Calculated properties

[DFT-PBEsol] In2VAsO8 in Amm2: average volume per atom = 13.4 A^3/atom
[DFT-PBEsol] La4Ru4Si3Ge in I4mm, no. 107, pressure: 1 GPa: frequency of the lowest Γ-point optical mode (negative values denote imaginary frequencies) = 85.59 cm⁻¹
[PBEsol+DMFT] Fe2Co in P-3m1, no. 164: calculated energy gap = 0.00 eV
[DFT-PBEsol] NbOClBr2 in C2: calculated minimum direct band gap = 1.939 eV